First-principles data

formula & system & method & remark & segregation energy relative to a substitutional site in bulk Au (negative = favorable segregation) [eV] \\
\hline
grain-boundary F in fcc Au, S11 (113)[1-10] symmetric tilt boundary & lowest-energy interstitial site, one solute atom per 0.71 nm² & DFT (r2SCAN) & this method missed its lab check & 0.47 \\